Calculated properties

amorphous InGaZnO4 cooled from the melt at 270 K/ps, In atom (with a share of the trapped electrons; neighbours O at 2.11, 2.14, 2.16 and 2.19 Å; nearest metal In at 2.85 Å; 4.11 Å from the defect) at interstitial H (charge -1; as a hydroxyl; nearest metals Ga at 2.2 Å, In at 2.6 Å, In at 2.6 Å, Zn at 2.9 Å and In at 3.4 Å); r²SCAN (remark: such values missed their lab check, which had only other elements; a learned potential made the glass; it may ionize in a larger cell; metals trap two of the electrons, and in HSE06 such forms are almost never as stable as charge +1); ¹¹⁵In C_Q 182 MHz; quadrupole asymmetry parameter η 0.25